DFT results

| Crystal | Symmetry | Case | Theory | Remark | Result |
|---|---|---|---|---|---|
| CrNi9W2 | P-3m1 | - | r²SCAN | - | density 11.36 g/cm³; mean distance to the nearest neighbour 2.518 Å; lattice constant a 5.082 Å; lattice constant c 6.196 Å; mean distance from Cr to its 12 nearest neighbours 2.550 Å; mean distance from W to its 12 nearest neighbours 2.531 Å |
| Li2MgSiTe4 | I-42m | - | OFR2 | doubtful | hole mass (harmonic mean over directions) 1.024 m_e |
| Mg5O6Zn | R32 | - | GGA-PBEsol | - | lowest optical phonon at the zone centre (negative if imaginary) 171.6 cm⁻¹; mean lattice thermal conductivity at 300 K 24.55 W/(m K); lattice thermal conductivity across the c axis at 300 K 18.34 W/(m K); lattice thermal conductivity along the c axis at 300 K 36.97 W/(m K); mean lattice thermal conductivity at 300 K with a single isotope of each element 25.32 W/(m K) |
| CeCl6CsRb2 | R3 | - | HSE | - | net magnetic moment 0.1 μB per atom |
| BrINa4O | I4mm | - | SevenNet-l3i5 (machine-learned potential) | without LO-TO splitting | highest zone-center phonon frequency 366 cm⁻¹ |
| full-Heusler NbFe2Al | Fm-3m | -2% biaxial strain in the (110) plane | DFT-LDA | - | energy relative to the unstrained cell 15.67 meV/atom; mean in-plane stress, positive in tension -10.39 GPa |
| BSb | P63mc | - | r²SCAN+D3(BJ) | doubtful | static dielectric constant 11 |
| BSi2Ta6 | P-62m | - | OFR2 | - | density of states within about 0.2 eV of the Fermi level 0.980 states/eV per atom |
| Al2In2N3P | Pmm2 | - | DFT-LDA | - | density of states within about 0.2 eV of the Fermi level 0.079 states/eV per atom |
| CaCd2Li2Te4 | C2/m | - | GGA-PBEsol | doubtful | mean electronic relative permittivity 7.692; long-wavelength refractive index (mean over directions) 2.773 |
| Cs2F6NaTl | Fm-3m | - | r²SCAN | without LO-TO splitting | highest zone-center phonon frequency 456 cm⁻¹ |
| CsCl-type FeSi | - | at 12 GPa | PET-OMAD-S (machine-learned potential) | - | volume 10 Å³ per atom |
| C3GeSi4 | P-43m | at 1.5 GPa | r²SCAN | metallic, and in good metals electrons carry most of the heat; the lattice part leaves out scattering by electrons, so may be too high | lowest optical phonon at the zone centre (negative if imaginary) 215.1 cm⁻¹; mean lattice thermal conductivity at 300 K 72.48 W/(m K); mean lattice thermal conductivity at 300 K with a single isotope of each element 85.04 W/(m K) |
| MoO6TiV2 | R3 | +1.2% biaxial strain in the (11-20) plane | r²SCAN | doubtful | lattice constant c 14.47 Å; density 5.394 g/cm³; mean distance to the nearest neighbour 1.984 Å; shortest distance from Ti to its first shell of neighbours 1.923 Å; longest distance from Ti to its first shell of neighbours 2.084 Å; strain normal to the (11-20) plane -1.405 % |
| InSbSn | P3m1 | -1.5% uniaxial strain along [0001] | LAK | doubtful | mean Fermi velocity 7.401 10⁵ m/s |
| Sn4SSeTe2 | R-3m | at 3 GPa | HSE | - | volume 27 Å³ per atom |